Simulation summary

When Ca2Nb2O7 (P-1) is calculated with r2SCAN, the E above hull is 62 meV per atom, the cohesive energy (E$_{coh}$) is 6.49 eV per atom and the crystal density is 3.86 g/cm3. In experiments on Ca2Nb2O7 (phase not stated), the density is 4.496 g/cm³ (from XRD lattice parameters). When Al$_{15}$Er$_{4}$Gd (R-3m) is calculated with r2SCAN, the Al 3p orbital occupancy per atom is 2.0 and the centroid of the occupied Al 3p PDOS (E$_{F}$ = 0) is -3.30 eV. When In$_{3}$TaTi$_{6}$ (P2$_{1}$/m) is calculated with r2SCAN, the E$_{f}$ is -0.18 eV per atom. When CaBi2NiO6 (P21/c) is calculated with r2SCAN+U, the CBM effective mass is 1.10 m0. When In$_{3}$Tl$_{6}$Br$_{14}$ (P3) is calculated with r2SCAN+rVV10, the m$_{n}$* parallel to the (001) plane is 18 m0 and the electron mass parallel to the c-axis is 22 m0. When Zn$_{2}$Sr$_{3}$Ba (C2/m) is calculated with r2SCAN, the barium electric field gradient (V$_{zz}$) is -4.53 ×10²¹ V/m², the barium electric field gradient (EFG) asymmetry parameter is 0.26, the magnitude of the Ba quadrupole coupling constant is 25.9 MHz and the Ba NQR frequency ν$_{NQR}$ (highest line) is 13.1 MHz. We ran r2SCAN on La2GaAl2Si (P-6m2) and found that its elastic modulus c$_{11}$ is 169 GPa, its elastic modulus c$_{12}$ is 45.4 GPa, its elastic modulus c$_{13}$ is 39.3 GPa, its elastic modulus c$_{33}$ is 107 GPa and its elastic modulus c$_{44}$ is 62.3 GPa. We ran r2SCAN on Al$_{3}$ZnMg$_{3}$Ge$_{2}$ (P-62m) and found that its E$_{f}$ is -0.12 eV per atom.